Calculated properties

Task: estimate the a fit to the RPA's screening (on r2SCAN's bands) result for Zn$_2$TaN$_3$ in Cmc2$_1$.
Answer: inverse screening radius 1.39 Å⁻¹

Task: estimate the a fit to the RPA's screening (on r2SCAN's bands) result for La$_2$Sb$_3$O$_9$H$_3$ in Pnma.
Answer: inverse screening radius 1.33 Å⁻¹

Task: estimate the a fit to the RPA's screening (on r2SCAN's bands) result for Tl$_6$MgCl$_8$ in Fm$\bar{3}$m.
Answer: inverse screening radius 1.14 Å⁻¹

Q: What does a fit to the RPA's screening (on r2SCAN's bands) give for calcium ferrite-type magnesium aluminum oxide?
A: The inverse screening radius is 1.49 Å⁻¹.

Task: estimate the a fit to the RPA's screening (on r2SCAN's bands) result for zinc(II) oxide (ZnO) in F$\bar{4}$3m.
Answer: inverse screening radius 1.39 Å⁻¹

Task: estimate the a fit to the RPA's screening (on r2SCAN's bands) result for calcium tungsten oxide (CaWO$_4$) in I4$_1$/a.
Answer: inverse screening radius 1.42 Å⁻¹

Task: estimate the a fit to the RPA's screening (on r2SCAN's bands) result for Mg$_2$ZrO$_4$ in Imma.
Answer: inverse screening radius 1.39 Å⁻¹

Q: What does a fit to the RPA's screening (on r2SCAN's bands) give for thallium(I) tetrafluoroborate (TlBF$_4$) in Pnma?
A: The inverse screening radius is 1.33 Å⁻¹.